Computed values

Q: What does r2SCAN+rVV10 give for MgBeF4(111) surface (space group Cmcm)?
A: The surface energy is 0.74 J/m².

Q: What does r2SCAN+rVV10 give for LaBN2(150) surface (space group Cmc2_1)?
A: The surface energy is 1.40 J/m².

Task: estimate the r²SCAN result for the (111) surface of Pd4ZnAl3 (space group P4/mmm).
Answer: surface energy 1.43 J/m²

Task: estimate the r2SCAN+rVV10 result for HgGa4As4Te(101) surface (space group P1).
Answer: surface energy 0.66 J/m²

Task: estimate the PBEsol result for ScMnCo4Al2(113) surface (space group P4/mmm).
Answer: surface energy 2.52 J/m²

Task: estimate the r²SCAN result for Mg3Pt3Ge4(211) surface (space group Im-3m).
Answer: surface energy 1.05 J/m²

Task: estimate the r2SCAN+U result for a (310)-oriented surface of magnesioferrite (magnesium ferrite).
Answer: surface energy 1.48 J/m²

Task: estimate the r²SCAN result for La3Al2I4(0001) surface (space group P3m1).
Answer: surface energy 0.02 J/m²

Task: estimate the r²SCAN result for the (10-10) surface of ThS (space group P63/mmc).
Answer: surface energy 1.05 J/m²

Task: estimate the r²SCAN result for the (114) surface of Be2SnGeP4 (space group I-4) (remark: may be polar).
Answer: surface energy 1.15 J/m²

Q: What does r²SCAN give for ZnAl2GeSb4(103) surface (space group I-42m)?
A: The surface energy is 0.66 J/m².

Task: estimate the r²SCAN result for CaTa3ON5(100) surface (space group Iba2).
Answer: surface energy 1.78 J/m²

Q: What does r²SCAN give for bismuth iron chromium oxide(0001) surface (space group R3)?
A: The surface energy is 0.90 J/m².

Q: What does r²SCAN give for the (110) surface of Ba2Zn2BrF7 (space group P21/m)?
A: The surface energy is 0.46 J/m².

Task: estimate the r²SCAN result for zinc tin nitride(113) surface (space group P-4m2).
Answer: surface energy 1.92 J/m²

Task: estimate the r²SCAN result for Na2CaTi3W3FeCo5As9(0001) surface (space group P31m) (ISPIN = 1).
Answer: surface energy 0.91 J/m²

Task: estimate the r²SCAN result for the (302) surface of Zr3N4 (space group Pnma) (remark: may be polar).
Answer: surface energy 1.86 J/m²

Q: What does r²SCAN give for AlSnF5(001) surface (space group P2_1)?
A: The surface energy is 0.20 J/m².

Task: estimate the r²SCAN result for SrAcGaTiO6(102) surface (space group P4/nmm).
Answer: surface energy 1.32 J/m²

Q: What does r2SCAN+rVV10 give for GaSiPSe(11-20) surface (space group R3m)?
A: The surface energy is 1.14 J/m².

Q: What does r2SCAN+U give for double perovskite lanthanum nickel manganite(11-2) surface (space group P2_1/c)?
A: The surface energy is 1.36 J/m².

Q: What does r²SCAN give for BaLa2Se4(321) surface (space group I-42d)?
A: The surface energy is 0.58 J/m².

Task: estimate the r²SCAN result for the (100) surface of PrHg6 (space group P4/mmm).
Answer: surface energy 0.50 J/m²

Q: What does r²SCAN give for the (001) surface of BeAl4Te7 (space group P21)?
A: The surface energy is 0.40 J/m².

Task: estimate the r2SCAN+rVV10 result for RbTlSnTeS2(001) surface (space group Pnma).
Answer: surface energy 0.19 J/m²

Task: estimate the r²SCAN result for Bi8Zr3Ti5O28(100) surface (space group P1).
Answer: surface energy 0.76 J/m²

Task: estimate the r²SCAN result for RuPdAl2(111) surface (space group P4/mmm).
Answer: surface energy 1.95 J/m²

Q: What does r²SCAN give for a (010)-oriented surface of perovskite calcium ferrate(IV) (space group Pnma)?
A: The surface energy is 0.99 J/m².

Q: What does r2SCAN+rVV10 give for Al3Si10P3(011) surface (space group Pmm2) (remark: may be polar)?
A: The surface energy is 1.51 J/m².

Q: What does r²SCAN give for Cs4BiSb3(010) surface (space group P2_1) (remark: may be polar)?
A: The surface energy is 0.24 J/m².

Task: estimate the r²SCAN result for NbRuB(001) surface (space group Pmma).
Answer: surface energy 3.13 J/m²

Q: What does PBEsol give for BaAl2Ge2(001) surface (space group I4/mmm) (different surface termination)?
A: The surface energy is 0.84 J/m².